monoclinic Al₄GeSiTe₂ [Cm, No. 8]
functional: r2SCAN+rVV10
magnetic moment: 0.0 μB per atom

rhombohedral BF₃ [R-3c, No. 167]
functional: HSE06+D3
magnetic moment: 0.0 μB per atom

monoclinic ScSbO₄ [P2/c, No. 13]
functional: r²SCAN
magnetic moment: 0.0 μB per atom

trigonal InSiTe₃ [P-31m, No. 162]
functional: r2SCAN+rVV10
magnetic moment: 0.0 μB per atom

Tl2GeTa2O4(BO4)(AsO4) [P212121]
functional: r²SCAN
magnetic moment: 0.0 μB per atom

In2TeSe4 [I4/m]
functional: r2SCAN+rVV10
magnetic moment: 0.0 μB per atom

tetragonal copper cobalt gallium sulfide (Cu₅CoGa₂S₈) [I-4m2, No. 119]
functional: r²SCAN
magnetic moment: 0.0 μB per atom

hexagonal LaSbSiO₆ [P6₃22, No. 182]
functional: r²SCAN
magnetic moment: 0.0 μB per atom

orthorhombic AgAlTeSe [I2₁2₁2₁, No. 24]
functional: r2SCAN+rVV10
magnetic moment: 0.0 μB per atom

Na3CaSi8 [P-4m2]
functional: r²SCAN
magnetic moment: 0.0 μB per atom

Ag2Zn2Fe(PO4)3 [C2/c]
functional: r2SCAN+U
magnetic moment: 0.0 μB per atom

orthorhombic InSi₂P [Pmm2, No. 25]
functional: r2SCAN+rVV10
magnetic moment: 0.0 μB per atom

monoclinic lithium scandium zirconium selenide (Li₂ScZr₄Se₈) [C2/m, No. 12]
functional: r²SCAN
magnetic moment: 0.0 μB per atom

cubic indium chromium telluride (InCr₂Te₄) [Fd-3m, No. 227]
functional: r²SCAN
magnetic moment: 1.0 μB per atom

trigonal gallium aluminum selenide (Ga₃AlSe₄) [P3m1, No. 156]
functional: r²SCAN
magnetic moment: 0.0 μB per atom

YReC2 [P63/mmc]
functional: r²SCAN
magnetic moment: 0.0 μB per atom

Fe3CoSi4 [P3]
functional: GGA-PBEsol
remark: the magnetic order is undecided
magnetic moment: 0.1 μB per atom

tetragonal LaScSiO [P4/nmm, No. 129]
functional: r²SCAN
magnetic moment: 0.0 μB per atom

monoclinic strontium calcium molybdenum oxide (Sr₂CaMoO₆) [P2₁/c, No. 14]
functional: r²SCAN
magnetic moment: 0.0 μB per atom

cubic lanthanum yttrium tin antimonide (LaY₃SnSb₃) [Pm-3m, No. 221]
functional: r²SCAN
magnetic moment: 0.0 μB per atom

HgGaAlSiAs4 [I-4]
functional: r²SCAN
magnetic moment: 0.0 μB per atom

In4Al3P7 [I-4m2]
functional: r²SCAN
magnetic moment: 0.0 μB per atom

MgZnGa [P63mc]
functional: r²SCAN
magnetic moment: 0.0 μB per atom

TlNbS3 [Pnma]
functional: r2SCAN+rVV10
magnetic moment: 0.0 μB per atom